PET-OMAD-S (machine-learned potential) run on Zn6S5Te (Cm) finished: volume = 20.6 Å³/atom
DFT (r2SCAN) run on TiHfO4 (I-4m2) finished: volume = 12.8 Å³/atom
PET-MAD-S 1.6 (machine-learned potential) run on WTa2CN2 (Pm) (remark: without LO-TO splitting) finished: highest zone-center phonon frequency = 742 cm-1
WC run on HgGeO3 (R32) finished: volume = 11.8 Å³/atom
HSE06@PBE run on SnGeSi10 (Cm), (100) in-plane biaxial strain of -3% finished: calculated band gap = 0.77 eV
DFT (PBEsol) run on GeSi3O8 (C2/m), (100) in-plane biaxial strain of +2% finished: mean electron effective mass = 0.41 m_e
hybrid DFT (HSE06) run on LiCaSb (P4/nmm) finished: calculated smallest direct gap = 1.516 eV
DFT (r2SCAN) run on Li2SrTa2O7 (I4/mmm) finished: hole mass (harmonic mean over directions) = 1.522 m_e